Crystal  Space group  System  Functional  Remark  Highest Γ-point phonon frequency [cm^-1]
SnGe3C2  No. 8  pressure: 4 GPa  PBEsol  without LO-TO splitting  1033
AgLaO2  No. 194  -  r²SCAN  without LO-TO splitting  448